First-principles data

Formula & Space group & System & Functional & Remark & Result \\
\hline
Au1 Sr4 Zn3 & Pmm2, no. 25 & (001) surface plane & RPBE & on the first side of (001), next to Sr and Zn & E$_a$(N$_2$(g) dissociative adsorption, RPBE) 1.49 eV; RPBE transition-state energy for N$_2$ dissociation 1.495 eV; RPBE dissociative adsorption energy of N$_2$ (adjacent fragments) -0.30 eV \\
Au2 Ba3 & R$\bar{3}$, no. 148 & (0001) surface plane & r2SCAN & - & work function Φ 2.40 eV \\